{"formula": "Hf2O6Ti", "sg": "Pbcn", "xc": "r2SCAN meta-GGA", "formation energy [eV/atom]": -3.6}
{"formula": "chalcopyrite MgP2Sn", "xc": "r2SCAN+rVV10", "formation energy [eV/atom]": -0.4}
{"formula": "CuSb2Sm", "sg": "P4/nmm", "xc": "DFT (PBEsol)", "formation energy [eV/atom]": -0.7}
{"formula": "Th2Au3Al4Si2", "sg": "Cmmm", "xc": "r2SCAN meta-GGA", "formation energy [eV/atom]": -0.7}
{"formula": "AlC2Ta4", "sg": "Cmcm", "xc": "r2SCAN meta-GGA", "formation energy [eV/atom]": -0.5}
{"formula": "BeLaO5Sr2", "sg": "Pnma", "xc": "r2SCAN+rVV10", "formation energy [eV/atom]": -3.1}
{"formula": "CdGa4MgS8", "sg": "P-4", "xc": "r2SCANh", "formation energy [eV/atom]": -1.0}
{"formula": "IO4Pr3", "sg": "Cmcm", "xc": "r2SCAN meta-GGA", "formation energy [eV/atom]": -3.4}
{"formula": "O6ScV2", "sg": "Cm", "xc": "r2SCAN+U", "formation energy [eV/atom]": -2.8}
{"formula": "Al3Br12Sm", "sg": "P3_121", "xc": "r2SCAN+rVV10", "formation energy [eV/atom]": -1.5}
{"formula": "B1 OSr", "lab value": "formation enthalpy -589 kJ/mol", "xc": "r2SCAN meta-GGA", "formation energy [eV/atom]": -3.0}
{"formula": "CFe3Mo3", "sg": "Fd-3m", "xc": "r2SCAN meta-GGA", "formation energy [eV/atom]": 0.0}
{"formula": "AgTb5Tl4", "sg": "P4/mmm", "xc": "r2SCAN meta-GGA", "formation energy [eV/atom]": -0.4}
{"formula": "GdFeO3-type BiMnO3", "xc": "r2SCAN+rVV10", "formation energy [eV/atom]": -1.7}
{"formula": "AlAsO4", "sg": "P3121", "lab value": "formation enthalpy -1431.1 kJ/mol (298.15 K)", "xc": "r2SCAN+rVV10", "formation energy [eV/atom]": -2.2}
{"formula": "HoP2Rh2", "sg": "P4/nmm", "xc": "r2SCAN meta-GGA", "formation energy [eV/atom]": -1.2}